Computed values

At the ωB97X-D3(BJ) level, gaseous SeBr(NH2)⁺ (doublet, cation of: amidobromoselenium) shows a Hirshfeld charge on Se of 0.55 e, a Hirshfeld charge on Br of 0.19 e, a Hirshfeld fragment charge of the amide (NH2) ligand of 0.27 e, a spin population (Hirshfeld) of the selenium atom of 0.57, a spin population (Hirshfeld) of the bromine atom of 0.09 and a Hirshfeld spin population ρ_s(amido) of 0.34.

At the ωB97X-D3(BJ) level, gaseous SeO2(OH)2 (name: dihydroxodioxoselenium) shows a Hirshfeld charge on Se of 0.74 e, a Hirshfeld atomic charge of each terminal O bound to the Se centre of -0.35 e and a net Hirshfeld charge per coordinated OH group of -0.02 e.